Task: estimate the HLE16 result for ordered Ga0.625Al0.375Te0.125Se0.875 (P3m1) (biaxially strained by -2.25% in the (0001) plane).
Answer: calculated smallest direct gap 1.155 eV

Task: estimate the r²SCAN0+SOC result for ordered Rb0.5Cs0.5Br (R-3m).
Answer: calculated smallest direct gap 6.280 eV

Task: estimate the rSCAN result for wurtzite SiGe (P63mc).
Answer: calculated smallest direct gap 0.756 eV

Q: What does PBEsol give for ordered SrS0.5Se0.5 (R3m)?
A: The calculated smallest direct gap is 2.632 eV.

Q: What does r2SCAN give for ordered GaAs0.5Sb0.5 (Pmm2) (at the lattice parameters of Al2AsSb) (remark: doubtful: the gap is so narrow that the bands may be crossed or inverted)?
A: The calculated smallest direct gap is 0.039 eV.
Experiment gives unstrained GaAs0.5Sb0.5 (alloy, F-43m) a band gap of 0.81 eV.

Q: What does PBE0 give for SrS (strontium sulfide) (R3m)?
A: The calculated smallest direct gap is 4.798 eV.
Experiment gives SrS (phase not stated) a smallest direct gap of 4.83 eV (2 K, at X).

Q: What does B3PW91 give for β-gallium oxide (biaxially strained by -1% in the (001) plane)?
A: The calculated smallest direct gap is 4.567 eV.
In the lab, unstrained Ga2O3 (β, C2/m) shows a smallest direct gap of 4.9 eV (ARPES).

Task: estimate the HSE06 result for Ca3BrCl5 (Amm2).
Answer: calculated smallest direct gap 6.234 eV

Q: What does optB88-vdW give for RbBr2 (I4/mmm)?
A: The calculated smallest direct gap is 1.528 eV.

Task: estimate the HISS result for InTaO4 (indium tantalate) (I4_1/a).
Answer: calculated smallest direct gap 5.311 eV

Q: What does HSE06 give for Cu2CdTiS2Se2 (Fmm2) (at the lattice parameters of Cu2ZnTiS2Se2)?
A: The calculated smallest direct gap is 1.770 eV.

Q: What does DD-r²SCANH give for theta-alumina (at a pressure of 4.5 GPa)?
A: The calculated smallest direct gap is 9.001 eV.
Experimentally, Al2O3 (α, R-3c) at ambient pressure has a band gap of 8.7 eV (single crystal).

Q: What does HSE06 give for Al6PAs4Sb (Pmm2)?
A: The calculated smallest direct gap is 1.678 eV.

Q: What does evGW0@r²SCAN give for Rb2HfCl4Br2 (I4/m)?
A: The calculated smallest direct gap is 6.941 eV.

Task: estimate the B3LYP result for cinnabar (mercury sulfide).
Answer: calculated smallest direct gap 2.540 eV
In experiments on it, the band gap is 2.0 eV (red form).

Task: estimate the optB88-vdW result for Ba3SrO4 (Pm-3m) (+1.5% shear strain between [110] and [001]).
Answer: calculated smallest direct gap 2.208 eV